Calculated properties

Task: estimate the B3LYP-D4/C-PCM with 12 explicit outer waters result for aqueous-phase [Bi(OH)₃] (trigonal-pyramidal coordination, total spin 0).
Answer: Bi–O(H) bond length (avg.) 2.146 angstrom, H-bond count with outer waters (solute as donor) 3 and no. of H-bonds accepted from outer H₂O 5